Q: What does PBEsol give for Ir_Co (next to 5 Si and 3 V) in rhombohedral VCo2Si3 (R3m) (on 1 of 8 sublattice sites)?
A: The substitutional energy is 0.28 eV.

Q: What does WC give for Sn_In (site 1 of 3) in orthorhombic Ti6TaIn5 (Cmmm) (Sn doping level: 20%)?
A: The density of electronic states g(E) within roughly 0.4 eV on either side of the Fermi level is 0.962 states/eV per atom.